DFT results

Compound, Theory, Work function [eV]
Cu(100) under 1.5% of biaxial compression, r²SCAN+rVV10, 4.64